Computed values

We ran WC on the rock-salt ZrN (001) surface (space group Fm-3m, cubic) (11.4 Å slab) (remark: doubtful: it includes the strain energy of another functional's geometry) and found that its surface energy is 1.65 J/m2.
When the rutile VO2 (100) surface (space group P42/mnm, tetragonal) (9.1 Å slab) is calculated with SevenNet-l3i5 (machine-learned potential), the surface energy is 0.92 J/m2.
When the (100) surface of Li9Al4 (space group P-1) (8.7 Å film) is calculated with DFT (PBE), the surface energy is 0.91 J/m2.
When the (11-20) surface of LiGaS2 (space group P3m1) (11.4 Å film) is calculated with DFT-LDA (remark: doubtful: it includes the strain energy of another functional's geometry), the surface energy is 0.42 J/m2.
We ran DFT (PBE) on the PdBiSb (010) surface (space group P-1, triclinic) (10.9 Å slab) and found that its surface energy is 0.35 J/m2.
We ran DFT (r2SCAN) on the PbF2 (001) surface (space group P41212, tetragonal) (8.0 Å slab) and found that its surface energy is 0.32 J/m2.
When the CoNiCu (110) surface (space group I4mm, tetragonal) (5.3 Å slab) is calculated with DFT (PBEsol) (remark: doubtful: it includes the strain energy of another functional's geometry), the surface energy is 2.77 J/m2.
We ran DFT (PBEsol) on the Hf2TiN3 (100) surface (space group C2/m, monoclinic) (13.2 Å slab) and found that its surface energy is 1.81 J/m2.
When the SnPbSTe (010) surface (space group Cm, monoclinic) (4.4 Å slab) is calculated with DFT (r2SCAN) (remark: doubtful: it includes the strain energy of another functional's geometry), the surface energy is 0.17 J/m2.
When the B1 InN (001) surface (4.7 Å slab) is calculated with WC (remark: doubtful: it includes the strain energy of another functional's geometry), the surface energy is 0.92 J/m2.
We ran DFT (PBE) on the (001) surface of B20 PtAl (space group P213) (9.7 Å film) (remark: doubtful: it includes the strain energy of another functional's geometry) and found that its surface energy is 1.38 J/m2.
We ran PBE+D3(BJ) on the InGa2As3 (100) surface (space group Imm2, orthorhombic) (10.2 Å slab) (remark: doubtful: it includes the strain energy of another functional's geometry) and found that its surface energy is 0.74 J/m2.
We ran SevenNet-0 (machine-learned potential) on the TaW2Mo2 (110) surface (space group I4/mmm, tetragonal) (9.0 Å slab) and found that its surface energy is 2.72 J/m2.
When the InAlP2 (010) surface (space group Cm, monoclinic) (10.0 Å slab) is calculated with MACE-MPA-0 (machine-learned potential), the surface energy is 0.65 J/m2.
When the HfTaNbC3 (110) surface (space group I4mm, tetragonal) (9.1 Å slab) is calculated with PW91 (remark: doubtful: it includes the strain energy of another functional's geometry), the surface energy is 1.43 J/m2.
When the CoNiSi4 (11-20) surface (space group R-3m, rhombohedral) (7.5 Å slab) is calculated with DFT (PBE) (remark: doubtful: it includes the strain energy of another functional's geometry), the surface energy is 1.43 J/m2.